Simulation summary

A15 V3Si [Pm-3n] by PET-MAD-S 1.6 (machine-learned potential) -> lowest zone-center optical phonon frequency (negative if imaginary) 171.5 cm⁻¹
ordered Ge0.125Si0.875C [F-43m, no. 216] by PET-OMAD-S (machine-learned potential) (remark: without LO-TO splitting) -> maximum zone-center phonon frequency (no LO-TO splitting) 821 cm⁻¹
Ge2Si3Sn [I-4m2, no. 119], uniaxial strain ε = -1.2% along [001] by DFT (LDA) -> total energy per atom referenced to zero strain 0.986 meV/atom, uniaxial tensile stress (negative in compression) -1.108 GPa
Ga2Te5 [C2/m, no. 12] by r2SCAN+rVV10 -> electron band mass 0.42 m0
VPt3 [Pm-3m], +1% uniaxial strain along [111] by DFT-r2SCAN (remark: doubtful) -> average Fermi velocity 2.934 10⁵ m/s
AlAs [P42/mnm, no. 136], uniaxial strain ε = -2.4% along [110] by PET-OMat-S (machine-learned potential) -> total energy per atom referenced to zero strain 3.133 meV/atom, uniaxial tensile stress (negative in compression) -1.630 GPa
AuTi3 [Cmcm, no. 63], constrained to the Ti3Rh lattice by optPBE-vdW -> electronic density of states near the Fermi level (within about 0.2 eV) 1.265 states/eV per atom
BaN4Sn2Sr [I-4, no. 82] by RPA@r2SCAN (remark: doubtful: the cell and its end members may not have kept one structure) -> E_mix (ref. BaSnN2 and SrSnN2, both I-42d) 12.99 meV/atom
LaSe2 [Immm], +0.75% biaxial strain in the (010) plane by vdW-DF3-opt2 -> cell volume per atom 29.2 A^3/atom
AlInO6SnSr [R3, no. 146] by DFT-HSE06 -> theoretical density 6.080 g/cm^3, nearest-neighbor distance averaged over all atoms 2.020 Å, unit-cell parameter a 5.350 Å, lattice constant c 14.68 Å, average nearest-neighbor distance around In (CN = 6) 2.195 Å, average nearest-neighbor distance around Al (CN = 6) 1.958 Å
BeS2Zn [P-4m2, no. 115] by TASK -> hole effective mass (harmonic mean over directions) 0.488 m0
Ta2TiW2 [I4mm, no. 107] by DFT-PBEsol -> cell volume per atom 16.4 A^3/atom